Computed values

| formula | system | method | remark | result |
|---|---|---|---|---|
| solute Ag at the Σ9 (111)/(-1-15) asymmetric grain boundary ([1-10] tilt axis) in fcc copper | replacing the most tightly squeezed copper atom, one solute atom for every 1.00 nm² | r2SCAN meta-GGA | this method missed its lab check | energy of the segregated solute minus that of the solute on a substitutional site in bulk Cu 0.24 eV |
| Ru segregated to the coincidence interface between Cu(111) and N-terminated wurtzite AlN(000-1) | substituting for Cu 3.0 Å from the interface plane, one solute atom per 0.72 nm², matched at 13:9 surface cells, rotated by 13.9°, AlN strained by -2.2% and -2.2% | r2SCAN meta-GGA | not checked against measurements; an idealized interface, with no sites tried inside the AlN | energy of the segregated solute minus that of the solute on a substitutional site in bulk Cu 0.06 eV |
| interfacial Ru in the coincidence cell of Cu(111) on Ta-terminated trigonal Ta2N(0001) | substituting for Cu 3.1 Å from the interface plane, one solute atom per 0.72 nm², matched at 13:9 surface cells, rotated by 13.9°, Ta2N strained by -1.2% and -1.2% | r2SCAN meta-GGA | not checked against measurements; an idealized interface, with no sites tried inside the Ta2N | energy of the segregated solute minus that of the solute on a substitutional site in bulk Cu -0.05 eV |
| Co at the coincidence-site interface formed by joining Cu(111) to Ti(0001) | energetically preferred interstitial position, 0.66 nm² per solute atom, surface-cell ratio 4:3, rotation angle 30°, -0.6% and -0.6% strain applied to Ti | r2SCAN meta-GGA | not checked against measurements; an idealized interface, with no sites tried inside the Ti | energy of the segregated solute minus that of the solute on a substitutional site in bulk Cu 0.88 eV |
| silicon at the coincidence-lattice interface of copper (111) with the tantalum-terminated (0001) face of WC-type TaN | substituting for Cu 1.1 Å from the interface plane, one solute atom per 0.66 nm², matched at 4:3 surface cells, rotated by 30°, TaN strained by -0.6% and -0.6% | r2SCAN meta-GGA | not checked against measurements; an idealized interface, with no sites tried inside the TaN | energy of the segregated solute minus that of the solute on a substitutional site in bulk Cu -0.58 eV |
| chlorine at the coincidence-lattice interface of copper (111) with the oxygen-terminated (0001) face of α-quartz SiO2 | lowest-energy interstitial site, 1 solute per 0.66 nm², 4:1 surface-cell coincidence, twist 0°, SiO2 strain 2.8% and 2.8% | r2SCAN meta-GGA | not checked against measurements; an idealized interface, with no sites tried inside the SiO2 | energy of the segregated solute minus that of the solute on a substitutional site in bulk Cu -1.99 eV |
| Ta at the Cu(111)/TiN(111) coincidence interface with Ti-terminated TiN | 0.66 nm² of interface per solute atom, surface cell ratio 4:3, relative rotation 30°, residual TiN strain -2.4% / -2.4% | r2SCAN meta-GGA | not checked against measurements; an idealized interface, with no sites tried inside the TiN | lowest segregation energy, referenced to a substitutional site in bulk Cu (negative values favour segregation) -0.51 eV |